| compound | symmetry | method | remark | maximum zone-center phonon frequency (no LO-TO splitting) [1/cm] |
|---|---|---|---|---|
| Cd7STe6 | R-3m | DFT-PBEsol | without LO-TO splitting | 179 |
| Pd5Ni | P-62m, no. 189 | EAM (force field) | without LO-TO splitting | 215 |